With r2SCAN on r2SCAN+rVV10 geometries, we obtain for a free-standing (011) film of 6 cation layers cut from polar orthorhombic (Pca21) Hf0.5Zr0.5O2 (polar axis c, Hf and Zr in alternate planes, with 1 × (OH⁻ added on the positive face and H⁺ added on the negative face) per 37 Å² cell) (remark: not checked against measurements; the bare film is only metastable) an energy of reaction of the pristine film with H2O, per charge pair formed on its faces (negative if exothermic) of -3.099 eV.
Calculations on an O dangling bond (backed by two Hf) with added H near the interface of amorphous HfO2 on monolayer MoS2 (1.2 Å into the amorphous HfO2 from interface 2) with r2SCAN+rVV10 (remark: one site in one model; a lower structure may be missing; not checked against measurements) yield a passivation reaction energy (negative if exothermic) exchanging atoms with H2 molecules at a Fermi level at mid-gap of monolayer MoS2 of -1.70 eV.